[PBE0-D3(BJ)//ωB97X-D3(BJ)] gas-phase DEA reaction WCl5(NH2) + e⁻ → WCl4(NH2)⁻ + Cl (remark: not checked against measurements): thermodynamic threshold energy at 0 K = -0.91 eV
[ωB97M-V//ωB97X-D3(BJ)] the gas-phase dissociative ionization e⁻ + WO2Cl → WO2 + Cl⁺ + 2 e⁻ (remark: not checked against measurements; spin-contaminated): thermodynamic threshold energy at 0 K = 17.83 eV
[CCSD(T)//ωB97X-D3(BJ)] the gas-phase dissociative electron attachment e⁻ + GaCl2(NH3) → GaCl2⁻ + NH3 (remark: not checked against measurements): thermodynamic threshold energy at 0 K = -2.16 eV
[r2SCAN-D4//ωB97X-D3(BJ)] gas-phase dissociative electron attachment e⁻ + Ni(CO)3(OH2) → Ni(CO)2(OH2)⁻ (as loosely held pieces) + CO (remark: not checked against measurements; the double hybrid and the other functionals disagree): thermodynamic threshold energy at 0 K = 0.85 eV
[PBE0-D3(BJ)//ωB97X-D3(BJ)] reaction RuH(PF3)3(g) + e⁻ → Ru(PF3)3⁺(g) + H⁻(g) + e⁻ (remark: not checked against measurements): thermodynamic threshold energy at 0 K = 9.48 eV
[r2SCAN-D4//ωB97X-D3(BJ)] Ti(OH) + F⁻ channel of DEA to gaseous TiF(OH) (remark: not checked against measurements; a ground state's spin is unsure): thermodynamic threshold energy at 0 K = 3.31 eV
[PBE0-D3(BJ)//ωB97X-D3(BJ)] gas-phase DEA reaction ZrCl(NH2)3 + e⁻ → Zr(NH2)3⁻ + Cl (remark: not checked against measurements): thermodynamic threshold energy at 0 K = 5.14 eV
[ωB97M-V//ωB97X-D3(BJ)] gas-phase DEA reaction HfF2 + e⁻ → HfF⁻ + F (remark: not checked against measurements; the spin-orbit correction may lower a closed shell slightly too much): thermodynamic threshold energy at 0 K = 6.72 eV
[ωB97M-V//ωB97X-D3(BJ)] gas-phase dissociative ionization e⁻ + Ni(OH)(acac) → Ni(acac) + OH⁺ + 2 e⁻, acac: acetylacetonato (remark: not checked against measurements): thermodynamic threshold energy at 0 K = 16.51 eV
[PBE0-D3(BJ)//ωB97X-D3(BJ)] the gas-phase dissociative ionization e⁻ + Si(NH2)(OMe)3 → Si(NH2)(OMe)2⁺ + OCH3 + 2 e⁻ (remark: not checked against measurements): thermodynamic threshold energy at 0 K = 10.88 eV
[PBE0-D3(BJ)//ωB97X-D3(BJ)] gas-phase dissociative electron attachment e⁻ + GeMe3Cl → GeMe2Cl⁻ + CH3 (remark: not checked against measurements): thermodynamic threshold energy at 0 K = 1.41 eV
[r2SCAN-D4//ωB97X-D3(BJ)] formation of a rearranged Ge(O)H⁺ ion via e⁻ + Ge(O)H2 → Ge(O)H⁺ + H + 2e⁻ in the gas phase (remark: not checked against measurements): thermodynamic threshold energy at 0 K = 8.68 eV